Simulation summary

formula  space group  system  functional  remark  E_form [eV]
TaIrCo2  P4/mmm  neutral Ta vacancy, 32-atom cell, from the pure elements  r2SCAN meta-GGA  doubtful: it includes the strain energy of another functional's geometry  4.70
PtTiZr2Si4  Pm  neutral platinum on the silicon site (Pt_Si) (next to 2 Pt, 3 Si, 1 Ti and 4 Zr), pure-element reservoirs, 32-atom supercell  DFT (PBE)  -  -0.69
Li2Si  R-3m  neutral Si-on-Li antisite (13-fold site), 24-atom cell, Si-rich  SevenNet-l3i5 (machine-learned potential)  -  0.12
SnSi4C5  I-4m2  neutral silicon on the carbon site (Si_C) (site 2 of 3), pure-element reservoirs, 50-atom supercell  DFT (PBEsol)  -  3.09